formula  symmetry  case  theory  result
hexagonal Cu3Hf2Ti2  P6/mmm  -  DFT (r2SCAN)  density 9.77 g/cm³; energy above competing phases 46 meV/atom; cohesive energy 4.93 eV/atom; states at Fermi level 1.15 per eV per atom
hexagonal CaCl3Cs  P63/mmc  -  r²SCAN+rVV10  net moment 0.00 μB per atom
tetragonal AgTe2Y  P-421m  -  hybrid DFT (HSE06)  net moment 0.00 μB per atom
orthorhombic BaCuGdSe3  Cmcm  -  r²SCAN+rVV10  bulk modulus 52 GPa
tetragonal HgK2S4Sn  I-42m  -  HSEsol  energy of formation -0.83 eV per atom
hexagonal Ba2BrCu2H5  P63/mmc  -  hybrid DFT (HSE06)  calculated least direct gap 3.28 eV
Tl3HgTeO5  P-1  -  DFT (r2SCAN)  electronic permittivity by r2SCAN 6.61
rhombohedral CMoNTi  R3m  -  DFT (r2SCAN)  energy of formation -0.83 eV per atom
rhombohedral Cs4GdKO4  R3  -  DFT (PBE)  energy of formation -1.57 eV per atom
rhombohedral MgNa2S5Sc2  R3m  -  mBJ  calculated band gap in mBJ 1.80 eV
SrAl2ThO6  P4/mmm  -  DFT (r2SCAN)  volume 10.7 Å³ per atom
WICl  P-1  -  r²SCAN+rVV10  energy of formation -0.56 eV per atom
orthorhombic AlAs2Na3  Ibam  -  G0W0 with the Wannier-Mott model (from r²SCAN)  energy of the lowest direct exciton by G0W0 and the Bethe-Salpeter equation 2.17 eV
orthorhombic Hf2O7Y2  Cmmm  -  hybrid DFT (HSE06)  calculated band gap 3.51 eV
orthorhombic BaCa3Cu  Cmcm  -  DFT (PBE)  energy of formation -0.03 eV per atom
monoclinic H2I2O  P21  spin-restricted  r²SCAN+D4  energy of formation -0.56 eV per atom